- Sc,Ta-codoped polar orthorhombic HfO2 (Pca2₁) with 12.5% Sc and 12.5% Ta on the cation sites, cell and ions relaxed to zero stress, single Hf24Sc4Ta4O64 SQS cell: DFT-r2SCAN (remark: not checked against measurements) ε∞ (mean) 4.83
- AlN(0001) with 0.75 ML NH2 and 0.25 ML NH3 together capping every top Al atom, F atom (bonded to B; accepting 2 H bonds from N; one of 3 alike) of intact adsorbed BF3, adsorbate coverage of 1.00 per nm²: r2SCAN+rVV10 (remark: the slab has an unscreened polarization field) F-B bond distance 1.39 Å, shortest HB length rHB (H to acceptor, accepted from N–H) 1.89 Å, height along the surface normal, measured from the adsorbate-free slab's topmost heavy atom 2.0 Å
- W(110) (clean surface), ordered monolayer of the phosphonic acid C11H25O3P (R-PO(OH)2 → RPO3H* + ½ H2, R = undecyl), 4.04 molecules per square nanometre, with 2 in the computational cell: r2SCAN+rVV10 on rev-vdW-DF2 geometries (remark: not checked against measurements) per-molecule reaction energy ΔEr (from the uncoated surface and gaseous reactant, ΔEr < 0 favorable) -3.77 eV, surface work function prior to functionalisation 5.02 eV
- unsupported (100) nanosheet comprising 6 cationic layers of antipolar Pbca-HfO2, reference cell for hkl: 10.0 × 5.2 × 5.0 Å, adsorbate loading per face: 4 H2O per 26 Å²: LDA on r2SCAN+rVV10 geometries (remark: the same calculation in r2SCAN+rVV10 missed its lab check) surface energy σ (mean of both faces, relative to the crystal and free H2O at 0 K) -1.8 J/m², [E(slab + n H2O) − E(bare slab) − n E(H2O)]/n -1.633 eV
- B33 ZrAl, r2SCAN-relaxed structure, a < c < b: PBEsol + Boltzmann transport with a constant mean free path (remark: not checked against measurements) orbital contribution to the transverse MR ratio (3-axis avg., B·λ = 100 T·nm) 0.86 %, orbital contribution to the transverse MR ratio (3-axis avg., B·λ = 1000 T·nm) 27 %, longitudinal orbital MR (three-axis average, field × mean free path = 100 T nm) 0.47 %, longitudinal orbital MR (three-axis average, field × mean free path = 1000 T nm) 10 %
- BPSG with an atomic ratio B:P:Si = 3:2:14 (modeled as Si28B6P4O75), reaction Si-O + H2 → Si-H + H-O of one molecule with one Si-O bond, at one 1.62 Å bond picked for a low product, with the attacked Si bonded to 4 O, and the leaving O to 1 B and 1 Si at an angle of 121° to the bond, at the transition state: r2SCAN+rVV10 (remark: the glass is a bond-switching model; other bonds change too) net Bader charge of the silicon atom under attack 3.21 e, net Bader charge on the departing O -1.51 e, Bader charge on the attacking H atom of the molecule -0.52 e, net Bader charge on the transferring H 0.47 e
- wz-AlN with a cation-site Gd concentration of 33.3%, (0001) epitaxial film, +3% biaxial strain, alloy modeled by one Al32Gd16N48 SQS: DFT-r2SCAN (remark: the same calculation in HSE06 missed its lab check; 4f levels left out) computed Eg (counting any defect levels) 2.7 eV
- β-Si3N4(0001) with 6.0 NH2 and 6.0 NH per nm², etch step (*N)2(*NH)SiBr + HF(g) → (*N)2SiBrF···*NH2 (HF adding across the Si-N back bond (to *NH)), 1.50 nm² cell: r2SCAN+rVV10 (remark: this method missed its lab check on barriers; a higher saddle may lie on the way; other bonds change too; the product isn't quite the equation's) reverse activation barrier 1.68 eV
- hydrogen-passivated Si(100)-2×1 surface with a single H on every dimer atom, O atom (in O2S; bonded to S, and to Si of the surface) of reacted SO2 (inserted into a surface Si-Si bond), adsorbate coverage of 0.85 per nm²: r2SCAN on r2SCAN+rVV10 geometries (remark: other products may be lower) Bader effective charge of oxygen in the ground state -1.41 e, net Bader charge of the core-ionized oxygen atom, core-hole charge included -0.84 e, change in adsorbate Bader electron population from the ground state to the core-hole state (overestimates electron transfer) 0.36
- gaseous Ir(CO)(PH3)⁻, singlet, anion of: carbonyl(phosphine)iridium: ωB97X-D3(BJ) zero point energy (ZPE) 0.948 eV, minimum harmonic frequency ω_min 78 1/cm, maximum harmonic wavenumber ν̃_max 2375 1/cm
- hexagonal MoSi2(10-11) surface reaction NH3(ad) + F(ad) → NH2(ad) + HF(ad) (Si termination): harmonic transition-state theory on r2SCAN+rVV10//rev-vdW-DF2 (remark: the same calculation in rev-vdW-DF2 missed its lab check on barriers) common logarithm of the rate constant of the forward reaction in s⁻¹ per site, at 200 °C and unit coverages -0.9, common logarithm of the rate constant of the forward reaction in s⁻¹ per site, at 300 °C and unit coverages 1.5, common logarithm of the rate constant of the forward reaction in s⁻¹ per site, at 400 °C and unit coverages 3.1, log10 of the site-normalized backward rate constant in s⁻¹ at unit coverages, 300 °C 6.7
- single gas-phase pair of neutral N and Ar atoms, lowest-lying state found, measured from the free-atom dissociation limit: scalar-relativistic ωB97M-V (remark: not checked against measurements) two-body interaction energy at 2.4 Å separation 0.397 eV, two-body interaction energy at 2.6 Å separation 0.178 eV, two-body interaction energy at 2.8 Å separation 0.072 eV, two-body interaction energy at 3 Å separation 0.024 eV
- tetragonal (P42/nmc) HfO2 with Y on 6.25% of the cation sites and compensating vacancies on 1.56% of the O sites, with the dopants filling adjacent cation planes in turn, normal to the polar phase's b axis, stress-free, Hf30Y2O63 cell: DFT-r2SCAN (remark: the same calculation in r2SCAN+rVV10 missed its lab check; the tetragonal cell is distorted, and is tetragonal only on average) ΔE vs. Pca2_1 46.9 meV per formula unit
- unsupported 6-cation-layer (100) slab cleaved from ferroelectric o-Hf0.5Zr0.5O2 (Pca21), polar axis c, Hf and Zr in alternate planes, 1×2 cell, bare, doped with 1 Ge for Hf per 51 Å² cell, dopants in the outermost cation layer at the face with the lower vacuum level before doping: r2SCAN+rVV10 (remark: this method missed its lab check; the doped film is only metastable; includes the doped film's leaving its phase with the dopants in the middle) segregation energy from the film's middle (negative if favorable) -0.529 eV per Ge
- wz-BeO with a cation-site Mg concentration of 4.17%, cell and ions relaxed to zero stress, single Be46Mg2O48 SQS cell: DFT-HSE06 (remark: not checked against measurements) a lattice parameter 2.710 Å, lattice constant c 4.387 Å
- yttrium-doped ZrO2 in the polar Pca2_1 phase, Y on 12.5% of cation sites with compensating V_O on 3.12% of O sites, (111) epitaxial film, +2% biaxial strain, alloy modeled by one Zr28Y4O62 SQS: r2SCAN+rVV10 (remark: the polar phase is strongly distorted; a more distorted form of the stress-free polar phase is lower) cell volume per cation 35.42 Å^3, ⟨δ_polar⟩ of the anions from fluorite sites 0.208 Å, σin-plane, mean (+ tensile, − compressive) 5.5 GPa